crystal & space group & system & functional & remark & result \\
\hline
CoFePt$_{2}$ & Pmmm, orthorhombic & - & GGA-PBEsol & without LO-TO splitting & maximum zone-center phonon frequency (no LO-TO splitting) 238 cm-1 \\
(100) HN$_{2}$P surface & P2$_{1}$2$_{1}$2$_{1}$, orthorhombic & 9.3 Å film & HSE & - & electron affinity 3.19 eV \\
AuIrNb$_{6}$ & Pm$\bar{3}$, cubic & - & GGA-PBEsol & - & ω$_{max}$(Γ) of the simulation cell 282.7 cm-1; Voigt-Reuss-Hill Poisson ratio ν$_{VRH}$ 0.316; polycrystalline P-wave velocity 5.451 km/s; speed of sound (shear waves, polycrystal) 2.825 km/s; Debye temperature from elastic constants 366.2 K \\
CaMnF6 & Fm-3m & (001) surface, 8.1 Å film & HSE & - & electron affinity 5.75 eV \\